With PET-OMat-S (machine-learned potential), we obtain for Ba3Pd2Zn2 [Immm] (remark: without LO-TO splitting) a highest optical phonon frequency at Γ of 146 cm^-1. With PET-OMat-S (machine-learned potential), we obtain for Ir₄CuPt₃ [Fmm2] (remark: without LO-TO splitting) a highest optical phonon frequency at Γ of 201 cm^-1. With GFN1-xTB (tight binding), we obtain for NbWS₂Se₂ [P3̄m1] (remark: doubtful: it relaxed to a cell whose proportions differ from the given one's by over 8%; without LO-TO splitting) a highest optical phonon frequency at Γ of 413 cm^-1. Calculations on Si₃Bi₄ [P4̄3m] with PET-OMat-S (machine-learned potential) (remark: without LO-TO splitting) yield a highest optical phonon frequency at Γ of 323 cm^-1. Calculations on WCo2Al [Fm-3m] with EAM (force field) (remark: without LO-TO splitting) yield a highest optical phonon frequency at Γ of 289 cm^-1. With PET-OMat-S (machine-learned potential), we obtain for In₃Al₂GaN₅Sb [Cm] (remark: without LO-TO splitting) a highest optical phonon frequency at Γ of 702 cm^-1. Calculations on Co3Ni5Si4 [P3m1] with SevenNet-l3i5 (machine-learned potential) (remark: without LO-TO splitting) yield a highest optical phonon frequency at Γ of 432 cm^-1. With PBEsol, we obtain for Lu5BiSe4 [Immm] (remark: without LO-TO splitting) a highest optical phonon frequency at Γ of 195 cm^-1. Calculations on ZrAgGa [P6̄2m] with PET-MAD-S 1.6 (machine-learned potential) (remark: without LO-TO splitting) yield a highest optical phonon frequency at Γ of 202 cm^-1. With r2SCAN, we obtain for BaRu₃Ni₂ [P6/mmm] (remark: without LO-TO splitting) a highest optical phonon frequency at Γ of 225 cm^-1. With PBEsol, we obtain for AuCd₂InS₄ [I4̄2m] (remark: without LO-TO splitting) a highest optical phonon frequency at Γ of 305 cm^-1. With PBEsol, we obtain for Fe₂Sn [P3̄m1] (remark: without LO-TO splitting) a highest optical phonon frequency at Γ of 237 cm^-1. With MACE-MPA-0 (machine-learned potential), we obtain for FeCo6Pd [Pmm2] (remark: without LO-TO splitting) a highest optical phonon frequency at Γ of 260 cm^-1. With HSE06, we obtain for V₂Al [Cmcm] (remark: without LO-TO splitting) a highest optical phonon frequency at Γ of 389 cm^-1. Calculations on CrRu₂MoN₄ [P3m1] with MACE-MPA-0 (machine-learned potential) (remark: without LO-TO splitting) yield a highest optical phonon frequency at Γ of 527 cm^-1. With EAM (force field), we obtain for Fe₅Co₂Pt [R3m] (remark: without LO-TO splitting) a highest optical phonon frequency at Γ of 293 cm^-1. With HSEsol, we obtain for MgZnSi [P6₃/mmc] (remark: without LO-TO splitting) a highest optical phonon frequency at Γ of 358 cm^-1. With rVV10, we obtain for GeMnSe4 [C2/m] (remark: without LO-TO splitting) a highest optical phonon frequency at Γ of 259 cm^-1. With PET-MAD-S 1.6 (machine-learned potential), we obtain for V₂Au₂Al₃Ga [Fmmm] (remark: without LO-TO splitting) a highest optical phonon frequency at Γ of 347 cm^-1. With r2SCAN+D3(BJ)-ATM, we obtain for C₁₀Br₈ [P2₁/c] (remark: without LO-TO splitting) a highest optical phonon frequency at Γ of 1529 cm^-1. With r2SCAN+rVV10, we obtain for Fe₄PtPdNi₂ [Cmmm] (remark: without LO-TO splitting) a highest optical phonon frequency at Γ of 272 cm^-1. Calculations on CuCAsS [R3m] with PET-OMat-S (machine-learned potential) (remark: without LO-TO splitting) yield a highest optical phonon frequency at Γ of 1259 cm^-1. Calculations on IrPtCo₃Al₅ [P4mm] with MACE-MPA-0 (machine-learned potential) (remark: without LO-TO splitting) yield a highest optical phonon frequency at Γ of 369 cm^-1. With PET-OMat-S (machine-learned potential), we obtain for Nb4Pb4BiSb3 [I4mm] (remark: without LO-TO splitting) a highest optical phonon frequency at Γ of 206 cm^-1. Calculations on ScRh4Ga3 [R-3m] with PBEsol (remark: without LO-TO splitting) yield a highest optical phonon frequency at Γ of 270 cm^-1. With PET-OMat-S (machine-learned potential), we obtain for Rh3Co2 [Cmmm] (remark: without LO-TO splitting) a highest optical phonon frequency at Γ of 303 cm^-1. With MACE-MPA-0 (machine-learned potential), we obtain for Ba4Sr6PdAu [Pmmm] (remark: without LO-TO splitting) a highest optical phonon frequency at Γ of 127 cm^-1. With r2SCAN, we obtain for CsSrH₃ [Pm3̄m] (remark: without LO-TO splitting) a highest optical phonon frequency at Γ of 1046 cm^-1. With PET-OMat-S (machine-learned potential), we obtain for Sn2Pb6Se6TeS [Imm2] (remark: without LO-TO splitting) a highest optical phonon frequency at Γ of 173 cm^-1. With MACE-MPA-0 (machine-learned potential), we obtain for Ag₂CuSiTe₄ [I4̄2m] (remark: without LO-TO splitting) a highest optical phonon frequency at Γ of 302 cm^-1. Calculations on CF₂OS [P2₁/c] with r2SCAN+D3(BJ) (remark: without LO-TO splitting) yield a highest optical phonon frequency at Γ of 1843 cm^-1. With PBEsol, we obtain for Lu₄NO₃ [Pm3̄m] (remark: without LO-TO splitting) a highest optical phonon frequency at Γ of 438 cm^-1.